crystal & space group & system & theory & remark & result \\
\hline
ordered Sn$_{0.25}$Ge$_{0.125}$Si$_{0.625}$ & Pm & neutral copper interstitial, 32-atom supercell, elemental reference states & PW91 & doubtful: it includes the strain energy of another functional's geometry & E$_f$ 1.4 eV \\
Al3As2Sb & I-4m2 & - & PBEsol & - & a 4.133 angstrom; lattice parameter c 17.52 angstrom; calculated density 3.913 g/cm3; average nearest-neighbor distance 2.508 angstrom; average distance from As to its 4 nearest neighbors 2.486 angstrom \\
AuCu I (110) & - & thickness t = 16.0 Å & LDA & doubtful: it includes the strain energy of another functional's geometry & surface energy per unit area 1.6 J/m^2 \\
Pb2SnS2Se & P3m1 & neutral S-on-Pb antisite (next to 3 S and 3 Se), 24-atom cell, from the pure elements & RPBE & doubtful: it includes the strain energy of another functional's geometry & E$_f$ 2.6 eV \\
NbOI$_2$ & C2 & nanosheet, 1 ML & LDA & - & electron affinity 4.8 eV \\
ordered AlP$_{0.25}$As$_{0.75}$ & Amm2 & - & GFN1-xTB (tight binding) & - & average volume per atom 22 Å3/atom \\
Ta2W2CN3 & Cmm2 & neutral C vacancy, 32-atom cell, from the pure elements & r2SCAN & - & E$_f$ 3.1 eV \\
FeCo$_2$ & P-3m1 & - & PBE & - & average volume per atom 11 Å3/atom \\
AcH$_2$ (111) & Fm-3m & thickness t = 13.5 Å & PBEsol & - & calculated E$_g$ 0.0 eV \\
niccolite (NiAs) & - & (10-10)-oriented surface, thickness t = 9.4 Å & r2SCAN & - & surface energy per unit area 0.9 J/m^2 \\
epsilon-In$_2$S$_3$ & - & neutral sulfur vacancy, In-rich limit, 30-atom supercell & PBEsol & - & E$_f$ 1.0 eV \\
TaGeSi (0001) & P3$_2$12 & thickness t = 11.1 Å & r2SCAN & - & density of states within about 0.2 eV of the Fermi energy 0.636 states/eV per atom \\
C & Fd-3m & (110) surface, 18.9 Å film, hydrogen-capped & r2SCAN & - & distance between the slab's top and bottom atomic planes, not counting H 17.57 angstrom; d$_{min}$ (non-H atoms only) 1.521 angstrom \\
ScSb$_3$Se$_4$Te$_2$ & Cm & neutral hydrogen interstitial, 30-atom supercell, elemental reference states & LDA & doubtful: it includes the strain energy of another functional's geometry & E$_f$ 0.7 eV \\
WTeSe & Pm & sheet, 2 layers & PBE & doubtful & work function Φ 4.3 eV \\
In2GaAs2Sb & Imm2 & (010) surface, 6.4 Å film & LDA & - & electron affinity 4.4 eV \\
alpha-Sn (111) & Fd-3m & 3.8 Å thick hydrogen-passivated film & r2SCAN+rVV10 & - & ionization energy 5.1 eV \\
HfSe$_2$ & - & neutral selenium vacancy in a sheet, Hf-rich limit, 36-atom supercell & PBEsol & - & E$_f$ 1.0 eV \\
Cd2SSe & R3m & neutral Se-on-S antisite, 28-atom cell, from the pure elements & PBE & - & E$_f$ 0.0 eV \\
Ba$_4$Zr$_3$SnO$_{12}$ & P4/mmm & neutral zirconium vacancy (site 1 of 2), simulation box of 40 atoms & r2SCAN+rVV10 & - & total spin moment m$_s$ of the cell 4 Bohr magnetons; max. atomic spin moment m$_s$ 0.510 Bohr magnetons \\
CdZn5Se6 & P3m1 & - & LDA & - & a 3.971 angstrom; lattice parameter c 19.72 angstrom; calculated density 5.631 g/cm3; average nearest-neighbor distance 2.426 angstrom; average distance from Zn to its 4 nearest neighbors 2.423 angstrom \\
TaW & - & slab cut parallel to the (100) plane, thickness ≈ 8 Å, Ti substituted for the outermost Ta & PBEsol & - & work function Φ 3.1 eV \\
Ti$_2$AlN (11-20) & P6$_3$/mmc & thickness t = 4.4 Å & MACE-MPA-0 (machine-learned potential) & - & surface energy per unit area 2.2 J/m^2 \\
AuGaTe2 & R3m & (11-20) surface, 6.8 Å film & PBEsol & - & calculated E$_g$ (direct) 0.352 eV \\